DFT results

[r2SCAN] La2Zr3O9 (P-1): mass per unit volume = 6.14 g cm⁻³, formation energy with respect to competing phases = 29 meV/atom, cohesive energy Ec = 7.35 eV atom⁻¹
[r2SCAN+rVV10] Rb7NbBi2Sb2 (Pmn21): mass per unit volume = 4.41 g cm⁻³, formation energy with respect to competing phases = 30 meV/atom, cohesive energy Ec = 2.41 eV atom⁻¹
[r2SCAN+rVV10] Bi3Se4 (R-3m, #166): magnetic moment per atom = 0.00 μ_B/atom
[r2SCAN's bands fitted to HSE06's (with spin-orbit coupling)] Zn3Sb2Se6 (I-43m), temperature: 900, bands: hse06, carriers: electrons, doping: 19: electronic band gap used (HSE06 hybrid functional, spin-orbit effects included) = 2.70 eV
[r2SCAN+rVV10] TmCuZnS3 (R3m, #160) (remark: 4f moments left out): magnetic moment per atom = 0.00 μ_B/atom
[r2SCAN+rVV10] TlLaSe2 (R-3m), (0001) surface: valence band maximum below the vacuum level = 4.62 eV
[vdW-DF-cx] Na3Se4 (C2, #5): magnetic moment per atom = 0.00 μ_B/atom
[r2SCAN] Zn4Si (P-3m1, #164): net transport spin polarization along the majority-spin direction = 0.00 %, minimum plasma frequency over all directions = 6.92 eV, maximum plasma frequency over all directions = 9.12 eV, electron mean free path–resistivity product λρ_0 = 10.4 10⁻¹⁶ Ω m², resistivity times electron mean free path along the axis where the product is smallest = 9.2 10⁻¹⁶ Ω m², ρλ along the worst axis = 11.1 10⁻¹⁶ Ω m²
[r2SCAN with the coupling to phonons] Heusler Ru2TiAl, spin-orbit: if heavy: Sommerfeld coefficient γ (r2SCAN, SOC-corrected where applicable) = 12.41 mJ/(mol K²)
[r2SCAN] Mg3TaN3F (Pm-3m): bulk modulus K = 204 GPa
[r2SCAN, from the optical spectrum] Mg7Si2B10 (Pmn2_1, #31): intraband plasma frequency = 4.23 eV
[HSE06] InSiTe3 (R-3, #148): calculated lowest direct bandgap = 1.36 eV
[r2SCAN, for the best-conducting or the mean polarisation] SrNiH3 (Pm-3m, #221): energy ħω_pl of the lowest plasma resonance (highest-conductivity or mean polarisation) = 1.86 eV
[r2SCAN+rVV10] Be2ClF7 (Cc), (010) surface: surface energy σ = 0.45 J/m2
[r2SCAN] LiCa3Mg5P5S (P3m1, #156): calculated EP at the smallest direct gap = 0.05 eV
[HSE06+D3] (NO)(PF6) (P1): ΔHf = -2.05 eV atom⁻¹